{"formula": "Ti24Sb24O", "sg": "R3", "case": "no spin", "xc": "r²SCAN", "formation energy from the elements [eV per atom]": -0.60}
{"formula": "InPO4", "sg": "I41/amd", "xc": "r²SCAN", "formation energy from the elements [eV per atom]": -2.21}
{"formula": "LaMo2Si2C", "sg": "P4/mmm", "xc": "r²SCAN", "formation energy from the elements [eV per atom]": -0.51}
{"formula": "Cu2Sb-type MnAlGe", "sg": "P4/nmm", "xc": "r²SCAN", "formation energy from the elements [eV per atom]": -0.20}